Simulation summary

- α-cristobalite SiO2(101) with a single-silanol density of 4.9 nm⁻², gain peak (mostly the twist of CH2 bonded to two C; the higher in wavenumber of 2 such) in the infrared difference spectrum (after less before, reacting groups only, field normal to the surface, 20 cm-1 line width) of the step O-H* + Ir(EtCp)(cod) → O-Ir(cod)* + EtCpH (cod = 1,5-cyclooctadiene), simulation cell of 1.6 nm²: r2SCAN+rVV10 (remark: such values missed their lab check in r2SCAN+rVV10; the product may have lower forms) harmonic wavenumber 1258 cm-1